Simulation summary

r2SCAN meta-GGA predicts that a Zn atom (bonded to 4 O; to 5 O without the defect; 2.85 Å from the defect) at interstitial H (charge -1; as a hydroxyl; nearest metals In at 2.4 Å, Zn at 2.5 Å, Ga at 2.6 Å, Zn at 2.9 Å and In at 3.0 Å) in InGaZnO₄ with an amorphous structure (remark: not checked against measurements; a learned potential made the glass; the structure isn't a minimum in HSE06; it may ionize in a larger cell; metals trap two of the electrons, and in HSE06 such forms are almost never as stable as charge +1; without the cell's charged background, about 0.2 eV higher per unit of positive charge; with the core hole its sign may differ) has an initial-state zinc 1s core-electron binding energy minus its mean value in the film without defects of 0.06 eV and a defect-induced initial-state shift in the Zn 1s binding energy of the same atom of 0.37 eV.